DFT results

We ran HSE06 on Mg-site Cd in MgZn₇Se₈ (F4̄3m, No. 216) (alloy with an ordered atomic arrangement) and found that its shortest Cd–Se separation, defect charge 0 is 2.59 Å and its Cd displacement from the ideal lattice site, charge state 0 is 0.02 Å.